Compound & Space group & Theory & Result \\
\hline
LiBiF4 & I41/a & r2SCAN & ab-plane hole mass 6.1 m₀; m_h* along c 2.2 m₀ \\
LiTl3S2 & C2/m, #12 & r2SCAN+rVV10 & m_e* at 17° from the (100) plane normal 0.29 m₀; electron effective mass at 17° from the c axis 0.71 m₀; electron m* (∥ b) 1.1 m₀ \\
Ti2Rh4Zn3 & P-3m1, #164 & r2SCAN & mean interband ε″ (800–2500 nm) 31 \\
ZrCu3 & Pmmn, #59 & r2SCAN & dip position in the reflection spectrum 530 nm; minimum reflectance of the dip 48 % \\
Co2Ni7Pt2 & C2/m, #12 & r2SCAN & plasma frequency ω_p 5.09 eV; rms Fermi velocity ⟨v_F²⟩^(1/2) 3.29 ×10⁵ m/s; ρ·λ 8.74 ×10⁻¹⁶ Ω m²; ħω_p,min 4.80 eV; ħω_p (max) 5.44 eV; resistivity–mean free path product along the best axis 7.80 ×10⁻¹⁶ Ω m² \\
La6AgZn3 & P21/m & r2SCAN & number of electrons in occupied 5d states per La atom 2.5; band center ε_5d − E_F of occupied La states -1.33 eV; number of electrons in occupied 4f states per La atom 0.1; band center ε_4f − E_F of occupied La states -0.88 eV; number of electrons in occupied 4d states per Ag atom 9.7; band center ε_4d − E_F of occupied Ag states -5.04 eV \\
Sc3Ir & Immm, #71 & r2SCAN & mean interband ε″ (800–2500 nm) 24 \\
Cs2RuI2F4 & C2/m & r2SCAN+rVV10 & conduction-band density-of-states effective mass 6.6 m₀; effective density of states in the conduction band at 300 K 4.2e+20 cm^-3; gap to the next-higher conduction band in the same spin channel 0.33 eV; exchange splitting between the conduction band minima of the two spin channels 0.70 eV; hole effective mass m_p* 2.2 m₀; m_dh* 1.6 m₀ \\